Q: What does RPBE//r2SCAN+rVV10 give for the removal of one surface atom as HfF4(g) on pristine monoclinic HfO₂(-111) slab after adding 10.7 HF per nm² as adsorbate (1.31 nm² surface cell) (remark: not checked against measurements; a rebuilt layer, which a real surface needn't reach; an upper bound)?
A: The energy required for removal at the least strongly held site found, any ligands being taken from the surface is 1.54 eV.

Task: estimate the r2SCAN-D4//PBE0-D3(BJ) result for the gas-phase reaction Pb(OiPr)2 → Pb(OH)(OiPr) + propene (remark: not checked against measurements).
Answer: single-step barrier height in enthalpy at 298 K 234.3 kJ/mol

Task: estimate the optB88-vdW//r2SCAN+rVV10 result for the reaction N-H* + Ru(tmm)(CO)3 → N-Ru(CO)3(tmm·H)* (Ru(tmm)(CO)3 = tricarbonyl(trimethylenemethane)ruthenium) at a full inhibitor layer of butylamine (bound by BuNH2 → C4H11N*; 1.7 per nm²) on NH₂/NH-terminated amorphous Si₃N₄ (4.3 NH₂/nm², 4.3 NH/nm²) (1.16 nm² supercell) (remark: not checked against measurements; a higher saddle may lie on the way; an unconfirmed saddle; its edge-sharing tetrahedra may be unusually reactive; one patch of a glass that a learned potential made; the slab has a lower form).
Answer: apparent barrier (transition state vs. separated reactants) 0.26 eV, activation barrier relative to the adsorbed state 1.24 eV and ΔE‡ shift of the TS level by the inhibitor (inhibited − uninhibited, best site on each) 0.13 eV

Task: estimate the ωB97X-D3(BJ) result for gaseous CuO (name: copper monoxide).
Answer: zero-point vibrational energy 0.037 eV and ω_harm 592 cm-1

Task: estimate the RPBE ΔSCF on r2SCAN+rVV10 geometries result for a Ga atom (bonded to 3 C, and to O of the surface) of intact adsorbed GaMe3 on Ru(0001) surface with a 1/4 ML p(2×2) oxygen adlayer in hcp hollow sites (at a coverage of 0.99/nm²) (remark: not checked against measurements; at best metastable, as a reacted form is lower).
Answer: core-level Ga 2p3/2 binding-energy shift (relative to Ga bonded to 3 C in gaseous GaMe3, after adding the adsorbate-free surface's work function) -2.05 eV

Q: What does rev-vdW-DF2 give for the reaction TiCpCl* → TiCl* + (Cp)* on N/Ti-terminated TiN(100)?
A: The r(Ti···C) of the scissile bond in the transition structure is 2.78 angstrom, the magnitude of the TS imaginary frequency with the slab atoms held fixed is 44 cm-1, the net adsorbate charge at the transition state from Bader analysis is -0.09 e and the change in forward activation energy on including zero-point energy is -0.07 eV.

Task: estimate the transition-state theory on HSE06-D3(BJ)//r2SCAN+rVV10 result for bis(dimethylamino)dimethylsilane adsorbed on amorphous Al2O3 with 7.2 OH per nm² (1.11 nm² cell) (remark: not checked against measurements; one patch of a glass that a learned potential made; the slab has a lower form).
Answer: activation energy for molecular desorption from the Arrhenius equation at 250 °C 1.26 eV, log10 of the molecular desorption rate constant in s⁻¹ at 150 °C 6.1, log10 of the molecular desorption rate constant in s⁻¹ at 250 °C 9.0, log10 of the molecular desorption rate constant in s⁻¹ at 350 °C 10.9 and log10 of the molecular desorption rate constant in s⁻¹ at 450 °C 12.3

Task: estimate the r2SCAN-D4/SMD//B3LYP-D4 result for the aqueous cleavage of the Si-O bond of Si(OH)3-OH by NH2OH (by its O) (associative alternative to the lowest reaction path identified, at 1 M etchant with 3 more explicit waters) (remark: this method missed its lab check; a structure keeps a stray imaginary mode).
Answer: free energy of activation ΔG_act (25 °C, max. rise from reactants or any prior minimum) 65.1 kJ/mol

Q: What does r²SCAN give for As-doped 3C-SiC (F-43m) with 3.7% of the C sites substituted (1.8×10²¹ cm⁻³) (neutral dopants in a periodic supercell, undoped r2SCAN lattice parameters) (remark: not checked against measurements)?
A: The average linear lattice strain if the cell were allowed to relax is 0.906 %, the doping-induced linear strain coefficient β (ε = βN) is 5.06 Å^3 and the computed band gap change due to dopant-induced lattice strain alone is 0.018 eV.

Q: What does PBEsol on HSE06 geometries give for an O vacancy with added NH (charge 0; 1.2 Å into the amorphous InGaZnO4 from the interface; nearest its centre are H at 0.5 Å, N at 0.5 Å and Al at 2.0 Å) in a stack of bilayer of a-Al₂O₃ on top of a-InGaZnO₄ (remark: atoms' shifts narrowly missed their lab check; one small model of the interface)?
A: The defect-induced chemical shift of the oxygen 1s binding energy (initial state, one atom, higher-valued of 2 environments at 2.9 Å from the defect centre) is -0.05 eV, the mean initial-state O 1s core-level shift (CLS) in binding energy due to the defect for 2 atoms at 3.2 Å from its centre is -0.08 eV, the defect-induced initial-state In 3d core-level shift for one atom 3.2 Å from the defect center is -0.01 eV, the defect-induced initial-state O 1s core-level shift for one atom 3.3 Å from the defect center is 0.11 eV, the defect-induced initial-state O 1s core-level shift for one atom 3.4 Å from the defect center is -0.09 eV and the defect-induced initial-state Zn 2p core-level shift for one atom 3.5 Å from the defect center is 0.01 eV.

Task: estimate the rev-vdW-DF2//r2SCAN+rVV10 result for the reaction Mg(PEt3)* + PEt3(g) → Mg(PEt3)2* at a top Mg atom (originally bonded to 5 Cl) on MgCl₂(10-14) surface (1.56 nm² surface cell) (remark: not checked against measurements; a state may be metastable).
Answer: reaction energy of the ligand's uptake 0.00 eV

Task: estimate the r2SCAN+rVV10 result for Ti_2 cluster adsorbed on a freestanding MoS₂ monolayer with a top-side S vacancy concentration of 1/16 (lowest-energy structure found, unreacted with the surface) (remark: this method missed its lab check; each separated part has a vacancy of its own; rests on an intact structure that is metastable against reacting with the surface; the flat form isn't level).
Answer: energy released per atom when isolated adatoms aggregate into the cluster (positive if exothermic) -1.08 eV and ΔE for detaching one adatom to infinite separation on the surface -2.16 eV